Calculated properties

r²SCAN+rVV10 run on orthorhombic NbSbS3(103) (space group Pnma) finished: surface energy = 0.41 J/m2